{"formula": "molybdenum disilicide", "sg": "#139", "case": "C11b crystal, compressed along [001], cell otherwise free to relax", "xc": "r2SCAN meta-GGA", "ε_trans (⊥ load, ⊥ [100]) at ε_axial = −0.8% [%]": 0.1, "ε_trans (⊥ load, ⊥ [100]) at ε_axial = −2% [%]": 0.4, "ε_trans (⊥ load, ⊥ [100]) at ε_axial = −4% [%]": 0.7, "ε_trans (⊥ load, ⊥ [100]) at ε_axial = −6% [%]": 1.1, "ε_trans (⊥ load, ⊥ [100]) at ε_axial = −8% [%]": 1.6, "ε_trans (⊥ load, ⊥ [100]) at ε_axial = −10% [%]": 2.1}
{"formula": "tungsten", "sg": "#229", "case": "[100] tensile test at a constant confining pressure of 4 GPa, other stresses relaxed, stress and strain measured from the hydrostatically compressed state", "xc": "r2SCAN meta-GGA", "transverse strain perpendicular to the loading direction and to [010] at 15% tensile strain [%]": -4.4, "transverse strain perpendicular to the loading direction and to [010] at 17.5% tensile strain [%]": -5.4, "transverse strain perpendicular to the loading direction and to [010] at 20% tensile strain [%]": -6.4}
{"formula": "silicon", "sg": "#227", "case": "[110] tensile deformation with full transverse and shear relaxation", "xc": "r2SCAN meta-GGA", "transverse strain ε_[001] under an applied tensile strain of 15% [%]": -6.2, "transverse strain ε_[001] under an applied tensile strain of 17.5% [%]": -7.6, "transverse strain ε_[001] under an applied tensile strain of 20% [%]": -9.4, "transverse strain ε_[001] under an applied tensile strain of 22.5% [%]": -11.4, "transverse strain ε_[001] under an applied tensile strain of 25% [%]": -13.5, "transverse strain ε_[001] under an applied tensile strain of 27.5% [%]": -15.9}
{"formula": "nickel monoaluminide", "sg": "#221", "case": "[100] tensile test at a constant confining pressure of 4 GPa, other stresses relaxed, stress and strain measured from the hydrostatically compressed state", "xc": "r2SCAN meta-GGA", "transverse strain perpendicular to the loading direction and to [010] at 15% tensile strain [%]": -5.6, "transverse strain perpendicular to the loading direction and to [010] at 17.5% tensile strain [%]": -6.4, "transverse strain perpendicular to the loading direction and to [010] at 20% tensile strain [%]": -7.2, "transverse strain perpendicular to the loading direction and to [010] at 22.5% tensile strain [%]": -8.0, "transverse strain perpendicular to the loading direction and to [010] at 25% tensile strain [%]": -8.6, "transverse strain perpendicular to the loading direction and to [010] at 27.5% tensile strain [%]": -9.2}